Simulation summary

1. Sr6YGaB6O18 (space group #148), at 600 K: r²SCAN phonon thermal conductivity in the a direction inside one 100 nm grain 1.2 W/mK, b-axis κph within one 100 nm crystallite 1.2 W/mK, c-axis κph within one 100 nm crystallite 1.4 W/mK
2. Y2CaTe4 (space group #74), at 600 K: r2SCAN+rVV10 phonon thermal conductivity in the a direction inside one 100 nm grain 1.5 W/mK, b-axis κph within one 100 nm crystallite 1.0 W/mK, c-axis κph within one 100 nm crystallite 1.3 W/mK
3. Ta2BaK2O7 (space group #139), at 600 K: r²SCAN phonon thermal conductivity in the a direction inside one 100 nm grain 3.4 W/mK, b-axis κph within one 100 nm crystallite 3.4 W/mK, c-axis κph within one 100 nm crystallite 1.0 W/mK
4. Ca2AgRuO6 (space group R3), at 300 K: r²SCAN phonon thermal conductivity in the a direction inside one 100 nm grain 2.8 W/mK, b-axis κph within one 100 nm crystallite 2.8 W/mK, c-axis κph within one 100 nm crystallite 2.5 W/mK
5. wurtzite gallium antimonide, at 600 K: r2SCAN+rVV10 phonon thermal conductivity in the a direction inside one 100 nm grain 6.1 W/mK, b-axis κph within one 100 nm crystallite 6.1 W/mK, c-axis κph within one 100 nm crystallite 5.2 W/mK
6. Co2ZnCaF8 (space group #65), at 300 K: r2SCAN+U phonon thermal conductivity in the a direction inside one 100 nm grain 3.3 W/mK, b-axis κph within one 100 nm crystallite 2.6 W/mK, c-axis κph within one 100 nm crystallite 4.2 W/mK
7. CaGeSeO6 (space group P312), at 300 K: r²SCAN phonon thermal conductivity in the a direction inside one 100 nm grain 11 W/mK, b-axis κph within one 100 nm crystallite 11 W/mK, c-axis κph within one 100 nm crystallite 4.4 W/mK
8. La2Se3 (lanthanum(III) selenide) (space group #62), at 600 K: r2SCAN+rVV10 phonon thermal conductivity in the a direction inside one 100 nm grain 1.0 W/mK, b-axis κph within one 100 nm crystallite 1.4 W/mK, c-axis κph within one 100 nm crystallite 0.98 W/mK
9. MnAs2O6 (space group #162), at 300 K: r2SCAN+U phonon thermal conductivity in the a direction inside one 100 nm grain 12 W/mK, b-axis κph within one 100 nm crystallite 12 W/mK, c-axis κph within one 100 nm crystallite 4.6 W/mK
10. CrBeCe3S7 (space group #173), at 300 K: r²SCAN phonon thermal conductivity in the a direction inside one 100 nm grain 1.2 W/mK, b-axis κph within one 100 nm crystallite 1.2 W/mK, c-axis κph within one 100 nm crystallite 2.5 W/mK
11. Pt4Zr3Sb4 (space group #121), at 600 K: r²SCAN phonon thermal conductivity in the a direction inside one 100 nm grain 2.6 W/mK, b-axis κph within one 100 nm crystallite 2.6 W/mK, c-axis κph within one 100 nm crystallite 2.3 W/mK
12. BeLuRbF6 (space group #11), at 300 K: r²SCAN phonon thermal conductivity in the a direction inside one 100 nm grain 1.6 W/mK, b-axis κph within one 100 nm crystallite 2.3 W/mK, c-axis κph within one 100 nm crystallite 1.5 W/mK
13. AlCdSbTe (space group #160), at 300 K: r2SCAN+rVV10 phonon thermal conductivity in the a direction inside one 100 nm grain 5.2 W/mK, b-axis κph within one 100 nm crystallite 5.2 W/mK, c-axis κph within one 100 nm crystallite 3.0 W/mK
14. Ca2MgFeC4O12 (space group #2), at 600 K: r2SCAN+U phonon thermal conductivity in the a direction inside one 100 nm grain 2.3 W/mK, b-axis κph within one 100 nm crystallite 1.9 W/mK, c-axis κph within one 100 nm crystallite 2.0 W/mK
15. In2GeTe (space group I-42d), at 300 K: r2SCAN+rVV10 phonon thermal conductivity in the a direction inside one 100 nm grain 3.0 W/mK, b-axis κph within one 100 nm crystallite 3.0 W/mK, c-axis κph within one 100 nm crystallite 2.4 W/mK
16. Mn9Zn3O16 (space group #115), at 600 K: r2SCAN+U phonon thermal conductivity in the a direction inside one 100 nm grain 6.3 W/mK, b-axis κph within one 100 nm crystallite 6.3 W/mK, c-axis κph within one 100 nm crystallite 3.0 W/mK
17. BaCu2(AsO4)2 (space group P21/c), at 300 K: r²SCAN phonon thermal conductivity in the a direction inside one 100 nm grain 1.5 W/mK, b-axis κph within one 100 nm crystallite 0.87 W/mK, c-axis κph within one 100 nm crystallite 1.2 W/mK
18. LaNiO4 (space group #2), at 300 K: r2SCAN+U phonon thermal conductivity in the a direction inside one 100 nm grain 5.2 W/mK, b-axis κph within one 100 nm crystallite 5.2 W/mK, c-axis κph within one 100 nm crystallite 3.9 W/mK
19. V4Mn2Ba3O14F2 (space group #12), at 600 K: r2SCAN+U phonon thermal conductivity in the a direction inside one 100 nm grain 0.87 W/mK, b-axis κph within one 100 nm crystallite 1.4 W/mK, c-axis κph within one 100 nm crystallite 0.93 W/mK
20. Sc2(TeO3)3 (scandium tellurite) (space group #176), at 300 K: r²SCAN phonon thermal conductivity in the a direction inside one 100 nm grain 0.88 W/mK, b-axis κph within one 100 nm crystallite 0.88 W/mK, c-axis κph within one 100 nm crystallite 2.4 W/mK
21. SnB2O3F2 (space group #157), at 300 K: r2SCAN+rVV10 phonon thermal conductivity in the a direction inside one 100 nm grain 8.5 W/mK, b-axis κph within one 100 nm crystallite 8.5 W/mK, c-axis κph within one 100 nm crystallite 2.0 W/mK
22. InFeTeO6 (space group #102), at 300 K: r2SCAN+U phonon thermal conductivity in the a direction inside one 100 nm grain 8.5 W/mK, b-axis κph within one 100 nm crystallite 8.5 W/mK, c-axis κph within one 100 nm crystallite 7.0 W/mK
23. Zn3SeS2 (space group #9), at 600 K: r²SCAN phonon thermal conductivity in the a direction inside one 100 nm grain 4.1 W/mK, b-axis κph within one 100 nm crystallite 3.7 W/mK, c-axis κph within one 100 nm crystallite 4.1 W/mK
24. FeTlSe2 (space group #12), at 300 K: r2SCAN+rVV10 phonon thermal conductivity in the a direction inside one 100 nm grain 0.26 W/mK, b-axis κph within one 100 nm crystallite 1.3 W/mK, c-axis κph within one 100 nm crystallite 0.25 W/mK
25. Sr2Si5N8 (space group #31), at 600 K: r²SCAN phonon thermal conductivity in the a direction inside one 100 nm grain 2.9 W/mK, b-axis κph within one 100 nm crystallite 2.1 W/mK, c-axis κph within one 100 nm crystallite 2.6 W/mK
26. TiMnGeO6 (space group #102), at 300 K: r2SCAN+U phonon thermal conductivity in the a direction inside one 100 nm grain 10 W/mK, b-axis κph within one 100 nm crystallite 10 W/mK, c-axis κph within one 100 nm crystallite 12 W/mK
27. ZnPtTeO6 (space group P42nm), at 300 K: r²SCAN phonon thermal conductivity in the a direction inside one 100 nm grain 9.8 W/mK, b-axis κph within one 100 nm crystallite 9.8 W/mK, c-axis κph within one 100 nm crystallite 10 W/mK
28. CoCa6N5 (space group #193), at 300 K: r²SCAN phonon thermal conductivity in the a direction inside one 100 nm grain 3.8 W/mK, b-axis κph within one 100 nm crystallite 3.8 W/mK, c-axis κph within one 100 nm crystallite 3.9 W/mK
29. Mn2ZnO6 (space group #162), at 300 K: r2SCAN+U (remark: metallic, and in good metals electrons carry most of the heat; the lattice part leaves out scattering by electrons, so may be too high) phonon thermal conductivity in the a direction inside one 100 nm grain 5.9 W/mK, b-axis κph within one 100 nm crystallite 5.9 W/mK, c-axis κph within one 100 nm crystallite 2.9 W/mK
30. HfGeS4 (space group #36), at 300 K: r2SCAN+rVV10 phonon thermal conductivity in the a direction inside one 100 nm grain 14 W/mK, b-axis κph within one 100 nm crystallite 0.66 W/mK, c-axis κph within one 100 nm crystallite 2.7 W/mK
31. Na5PuO6 (space group C2/m), at 300 K: r²SCAN phonon thermal conductivity in the a direction inside one 100 nm grain 2.0 W/mK, b-axis κph within one 100 nm crystallite 1.8 W/mK, c-axis κph within one 100 nm crystallite 2.0 W/mK
32. CaGa4O7 (space group C2/c), at 600 K: r²SCAN phonon thermal conductivity in the a direction inside one 100 nm grain 2.5 W/mK, b-axis κph within one 100 nm crystallite 2.4 W/mK, c-axis κph within one 100 nm crystallite 3.9 W/mK